{"compound": "VAu", "space_group": "P21/m", "system": "(010) surface, 4.1 Å film", "method": "PBEsol+DMFT", "long-time d-shell moment in the paramagnet (maximum over sites) [μB]": 0.214, "largest equal-time local magnetic moment of any d shell [μB]": 1.911, "quasiparticle mass enhancement": 1.249}
{"compound": "Ta2TiW4", "space_group": "#12", "method": "PBEsol+DMFT", "long-time d-shell moment in the paramagnet (maximum over sites) [μB]": 0.106, "largest equal-time local magnetic moment of any d shell [μB]": 1.597, "quasiparticle mass enhancement": 1.032}
{"compound": "Co2Ni4Pd", "space_group": "#160", "method": "PBEsol+DMFT", "long-time d-shell moment in the paramagnet (maximum over sites) [μB]": 1.136, "largest equal-time local magnetic moment of any d shell [μB]": 1.724, "quasiparticle mass enhancement": 2.584}
{"compound": "Al5Co", "space_group": "#164", "method": "PBEsol+DMFT", "long-time d-shell moment in the paramagnet (maximum over sites) [μB]": 0.367, "largest equal-time local magnetic moment of any d shell [μB]": 1.434, "quasiparticle mass enhancement": 1.352}
{"compound": "Fe5Hf6Rh", "space_group": "#12", "method": "PBEsol+DMFT", "long-time d-shell moment in the paramagnet (maximum over sites) [μB]": 0.316, "largest equal-time local magnetic moment of any d shell [μB]": 1.678}
{"compound": "Co2Sn3(0001) surface", "space_group": "#194", "system": "6.3 Å film", "method": "PBEsol+DMFT", "long-time d-shell moment in the paramagnet (maximum over sites) [μB]": 0.191, "largest equal-time local magnetic moment of any d shell [μB]": 1.387, "quasiparticle mass enhancement": 1.380}
{"compound": "Ni2PtF8", "space_group": "C2/m", "system": "(100) surface, 9.2 Å film", "method": "PBEsol+DMFT", "remark": "not the ground state", "long-time d-shell moment in the paramagnet (maximum over sites) [μB]": 1.935, "largest equal-time local magnetic moment of any d shell [μB]": 1.952}
{"compound": "ordered RhAl0.125Ga0.875", "space_group": "#146", "method": "PBEsol+DMFT", "long-time d-shell moment in the paramagnet (maximum over sites) [μB]": 0.053, "largest equal-time local magnetic moment of any d shell [μB]": 1.179, "quasiparticle mass enhancement": 1.108}